First-principles data

compound, space group, case, theory, remark, smallest-magnitude principal value of the ²⁷Al hyperfine tensor [MHz], intermediate-magnitude principal component of A(²⁷Al) [MHz], largest-magnitude principal value of the ²⁷Al hyperfine tensor [MHz]
alpha-Al₂O₃, "R3̄c, no. 167", "hafnium–zirconium defect pair (HfAl–ZrAl), charge +1, spin 1/2, about C3 symmetry, nucleus: Al with 6 O at 1.81 to 2.01 Å, 3.65 Å from the atom with the most spin, mean of 3 alike", hybrid DFT (HSE06), the isotropic part lacks core polarization, 2.73, 2.88, 3.94
wurtzite AlN, -, "magnesium–oxygen defect pair (MgAl–ON), charge +1, spin 1/2, about Cs symmetry, nucleus: Al with 4 N at 1.89 Å, 2.89 Å from the atom with the most spin", hybrid DFT (HSE06), "rough, as it's sensitive to the k-mesh; the isotropic part lacks core polarization", 7.78, 7.79, 9.09
beta-Ga₂O₃, "C2/m, no. 12", "aluminum–lithium defect pair (AlGa–LiGa), charge +1, spin 3/2, on the Ga site with 4 O at a mean 1.84 Å and the Ga site with 6 O at a mean 2.00 Å, about C1 symmetry, nucleus: Al with 6 O at 1.87 to 2.02 Å, part of the defect, 1.94 Å from the atom with the most spin", hybrid DFT (HSE06), the ground state is unsure; the isotropic part lacks core polarization, -6.41, -7.52, -7.81